Calculated properties

## (2×2)-O_hcp/Ru(0001) at θ_O = 0.25, C atom (bonded to 3 H and C; 2.8 Å above the adsorbate-free surface's top heavy atom; one of 2 alike) of intact adsorbed Mo(NtBu)2(NMe2)2, 0.57 nm⁻² coverage
r²SCAN ΔSCF on r²SCAN+rVV10 geometries results
remark: not checked against measurements
core-level C 1s binding-energy shift (relative to C bonded to 3 H and C in gaseous Mo(NtBu)2(NMe2)2, after adding the adsorbate-free surface's work function): -0.20 eV
initial-state part of the C 1s shift (relative to C bonded to 3 H and C in gaseous Mo(NtBu)2(NMe2)2, after adding the adsorbate-free surface's work function): 1.34 eV
final-state (screening) part of the C 1s shift (relative to C bonded to 3 H and C in gaseous Mo(NtBu)2(NMe2)2, after adding the adsorbate-free surface's work function): -1.54 eV